First-principles data

We ran PBE0-D3(BJ)//ωB97X-D3(BJ) on the bimolecular gas-phase exchange WHCl₅ + SiH₄ → WH₂Cl₄ + SiH₃Cl (remark: not checked against measurements) and found that its molar reaction enthalpy ΔrH at T = 298 K is -50.4 kJ/mol. When the gas-phase protolysis Ir(cod)Cp + CH3OH → Ir(CH3O)(cod) + CpH (cod: 1,5-cyclooctadiene) is calculated with PW6B95-D3(BJ)//ωB97X-D3(BJ) (remark: the same calculation in ωB97M-V missed its lab check on transition metals' reaction enthalpies), the molar reaction enthalpy ΔrH at T = 298 K is 185.6 kJ/mol. We ran PW6B95-D3(BJ)//ωB97X-D3(BJ) on the gas-phase ligand exchange RuCl4 + SiH2I2 → RuCl3I + SiH2ClI (remark: not checked against measurements; a ground state's spin is unsure) and found that its molar reaction enthalpy ΔrH at T = 298 K is -54.1 kJ/mol. When the gas-phase abstraction Ni(N,N,N',N'-tetramethylethylenediamine)Cl₂ + Cl → Ni(CH₃N(CH₃)CH₂CHN(CH₃)CH₃)Cl₂ + HCl (tmeda: tetramethylethylenediamine) is calculated with ωB97M-V//ωB97X-D3(BJ) (remark: this method missed its lab check on transition metals' reaction enthalpies; spin-contaminated), the molar reaction enthalpy ΔrH at T = 298 K is -56.1 kJ/mol, the Gibbs free energy of reaction at 100 °C and 1 bar is -70.7 kJ/mol, the Gibbs free energy of reaction at 200 °C and 1 bar is -74.3 kJ/mol, the Gibbs free energy of reaction at 300 °C and 1 bar is -77.9 kJ/mol and the Gibbs free energy of reaction at 400 °C and 1 bar is -81.4 kJ/mol. When the gas-phase protolysis Ir(acac)(CO)2 + (CH3)2NNH2 → Ir(CH3N(CH3)NH)(CO)2 + Hacac (Hacac: acetylacetone (enol), acac: acetylacetonate) is calculated with r2SCAN-D4//ωB97X-D3(BJ) (remark: the same calculation in ωB97M-V missed its lab check on transition metals' reaction enthalpies), the molar reaction enthalpy ΔrH at T = 298 K is 60.1 kJ/mol. When the gas-phase abstraction Ga(C2H5)3 + Cl → Ga(C2H4)(C2H5)2 + HCl is calculated with PW6B95-D3(BJ)//ωB97X-D3(BJ), the molar reaction enthalpy ΔrH at T = 298 K is -66.7 kJ/mol. We ran ωB97M-V//ωB97X-D3(BJ) on the bimolecular gas-phase exchange TaH₂Br₃ + SiH₄ → TaH₃Br₂ + SiH₃Br (remark: not checked against measurements) and found that its molar reaction enthalpy ΔrH at T = 298 K is 63.0 kJ/mol, its Gibbs free energy of reaction at 100 °C and 1 bar is 52.2 kJ/mol, its Gibbs free energy of reaction at 200 °C and 1 bar is 48.7 kJ/mol, its Gibbs free energy of reaction at 300 °C and 1 bar is 45.0 kJ/mol and its Gibbs free energy of reaction at 400 °C and 1 bar is 41.1 kJ/mol. We ran PBE0-D3(BJ)//ωB97X-D3(BJ) on the oxidative addition [Rh(Me-amd)(CO)₂] + HF → [RhH(Me-amd)F(CO)₂] in the gas phase (Me-amd: N,N'-dimethylacetamidinate) (remark: the same calculation in ωB97M-V missed its lab check on transition metals' reaction enthalpies; a species has a lower, rearranged form) and found that its molar reaction enthalpy ΔrH at T = 298 K is 63.0 kJ/mol. When gas-phase protolytic ligand exchange between InCl₃ and (CH₃)₃CNH₂ forming In((CH₃)₃CNH)Cl₂ and HCl is calculated with PW6B95-D3(BJ)//ωB97X-D3(BJ), the molar reaction enthalpy ΔrH at T = 298 K is 83.9 kJ/mol. When the bimolecular gas-phase exchange SiBr₄ + AlI₃ → SiBr₃I + AlBrI₂ is calculated with PW6B95-D3(BJ)//ωB97X-D3(BJ) (remark: not checked against measurements), the molar reaction enthalpy ΔrH at T = 298 K is 1.3 kJ/mol. When the gas-phase ligand exchange Hf(N(CH3)2)4 + SiH2I2 → Hf(N(CH3)2)3I + SiH2IN(CH3)2 is calculated with ωB97M-V//ωB97X-D3(BJ) (remark: not checked against measurements), the molar reaction enthalpy ΔrH at T = 298 K is -107.5 kJ/mol, the Gibbs free energy of reaction at 100 °C and 1 bar is -104.0 kJ/mol, the Gibbs free energy of reaction at 200 °C and 1 bar is -103.3 kJ/mol, the Gibbs free energy of reaction at 300 °C and 1 bar is -102.7 kJ/mol and the Gibbs free energy of reaction at 400 °C and 1 bar is -102.2 kJ/mol. When the protonolysis reaction TaH₂(CH₃O)₃(g) + H₂(g) → TaH₃(CH₃O)₂(g) + CH₃OH(g) is calculated with PBE0-D3(BJ)//ωB97X-D3(BJ) (remark: the same calculation in ωB97M-V missed its lab check on transition metals' reaction enthalpies), the molar reaction enthalpy ΔrH at T = 298 K is 130.8 kJ/mol. When the gas-phase oxidative addition RhH(PF3)3 + SiH2Cl2 → RhH2(SiHCl2)(PF3)3 is calculated with PBE0-D3(BJ)//ωB97X-D3(BJ) (remark: the same calculation in ωB97M-V missed its lab check on transition metals' reaction enthalpies), the molar reaction enthalpy ΔrH at T = 298 K is -106.7 kJ/mol. We ran CCSD(T)//ωB97X-D3(BJ) on the protonolysis reaction NbCl₅(g) + HBr(g) → NbBrCl₄(g) + HCl(g) (remark: the same calculation in ωB97M-V missed its lab check on transition metals' reaction enthalpies) and found that its molar reaction enthalpy ΔrH at T = 298 K is -3.9 kJ/mol. We ran PW6B95-D3(BJ)//ωB97X-D3(BJ) on the gas-phase silylation MoO2I2 + Si2Cl6 → MoO2(SiCl3)I + SiCl3I (remark: not checked against measurements; a species has a lower, rearranged form) and found that its molar reaction enthalpy ΔrH at T = 298 K is 48.4 kJ/mol. We ran PBE0-D3(BJ)//ωB97X-D3(BJ) on Al(CH₃CH(CH₃)O)(CH₃)(NH₂)(g) + NH₃(g) → Al(CH₃CH(CH₃)O)(NH₂)₂(g) + CH₄(g) and found that its molar reaction enthalpy ΔrH at T = 298 K is -79.0 kJ/mol. We ran r2SCAN-D4//ωB97X-D3(BJ) on the gas-phase ligand exchange Rh(Me-amd)(CO)2 + SiH3N(CH3)2 → Rh(N(CH3)2)(CO)2 + SiH3N(C(CH3)(NCH3))(CH3) (Me-amd: N,N'-dimethylacetamidinate) (remark: not checked against measurements) and found that its molar reaction enthalpy ΔrH at T = 298 K is 100.3 kJ/mol. We ran CCSD(T)//ωB97X-D3(BJ) on the oxidative addition Ru(CH₂CHCH₂)₂(g) + HCl(g) → RuH(CH₂CHCH₂)₂Cl(g) (remark: the same calculation in ωB97M-V missed its lab check on transition metals' reaction enthalpies; a species has a lower, rearranged form) and found that its molar reaction enthalpy ΔrH at T = 298 K is -139.5 kJ/mol. We ran ωB97M-V//ωB97X-D3(BJ) on the gas-phase oxidative addition NbCp(CO)3 + CH4 → NbH(CH3)Cp(CO)3 (remark: this method missed its lab check on transition metals' reaction enthalpies) and found that its molar reaction enthalpy ΔrH at T = 298 K is -9.2 kJ/mol, its Gibbs free energy of reaction at 100 °C and 1 bar is 43.7 kJ/mol, its Gibbs free energy of reaction at 200 °C and 1 bar is 57.7 kJ/mol, its Gibbs free energy of reaction at 300 °C and 1 bar is 71.4 kJ/mol and its Gibbs free energy of reaction at 400 °C and 1 bar is 84.8 kJ/mol. We ran PBE0-D3(BJ)//ωB97X-D3(BJ) on the vapor-phase reaction MeCpPtMe3 + TiCl₄ ⟶ MeCpPtMe2Cl + Ti(CH₃)Cl₃ (remark: not checked against measurements) and found that its molar reaction enthalpy ΔrH at T = 298 K is 80.0 kJ/mol. When the gas-phase insertion B(CH3)3 + SiCl2 → CH3B(CH3)SiCl2CH3 is calculated with ωB97M-V//ωB97X-D3(BJ), the molar reaction enthalpy ΔrH at T = 298 K is -124.9 kJ/mol, the Gibbs free energy of reaction at 100 °C and 1 bar is -67.0 kJ/mol, the Gibbs free energy of reaction at 200 °C and 1 bar is -51.4 kJ/mol, the Gibbs free energy of reaction at 300 °C and 1 bar is -36.2 kJ/mol and the Gibbs free energy of reaction at 400 °C and 1 bar is -21.1 kJ/mol. When the gas-phase ligand exchange Cu(P(CH3)3)Cp + AlCl3 → Cu(P(CH3)3)Cl + AlCpCl2 is calculated with PW6B95-D3(BJ)//ωB97X-D3(BJ) (remark: not checked against measurements), the molar reaction enthalpy ΔrH at T = 298 K is -5.3 kJ/mol. We ran CCSD(T)//ωB97X-D3(BJ) on the bimolecular gas-phase exchange WF₆ + Ga(CH₃)₃ → W(CH₃)F₅ + Ga(CH₃)₂F (remark: not checked against measurements) and found that its molar reaction enthalpy ΔrH at T = 298 K is 40.7 kJ/mol. We ran ωB97M-V//ωB97X-D3(BJ) on the gas-phase reaction Al(CH3CH(CH3)O)(CH3)2 + Si(NH2)(OSiH3)3 → Al(CH3CH(CH3)O)(CH3)(NH2) + Si(CH3)(OSiH3)3 (second reactant: a molecular model of an amino group on oxide; surface modeled: silicon oxynitride) (remark: not checked against measurements) and found that its molar reaction enthalpy ΔrH at T = 298 K is -30.2 kJ/mol, its Gibbs free energy of reaction at 100 °C and 1 bar is -15.4 kJ/mol, its Gibbs free energy of reaction at 200 °C and 1 bar is -12.2 kJ/mol, its Gibbs free energy of reaction at 300 °C and 1 bar is -9.0 kJ/mol and its Gibbs free energy of reaction at 400 °C and 1 bar is -6.0 kJ/mol.